Calculated properties

[DD-RSH-CAM] CaMg2CdO4 (Cmmm), +1.5% (001) biaxial strain: calculated E_gap = 5.13 eV